{"compound": "2H-AlN", "system": "Co at an interstitial site (Coᵢ), +1 charge state with 2 unpaired e⁻", "method": "hybrid DFT (HSE06)", "Co–N distance to the 3 nearest N neighbors [Å]": 2.07, "k_stretch(Co–N) for the 3 nearest N atoms [eV/Å²]": 7.4, "Co–Al distance to the 3 nearest Al neighbors [Å]": 2.20, "k_stretch(Co–Al) for the 3 nearest Al atoms [eV/Å²]": 9.5, "4th to 6th shortest Co–N interatomic distance [Å]": 2.33, "radial spring constant between cobalt and the 4th to 6th closest nitrogen atoms [eV/Å²]": 1.0}